{"formula": "HfTi2Ga4", "sg": "Immm", "xc": "HISS", "volume [Å³ per atom]": 16.2}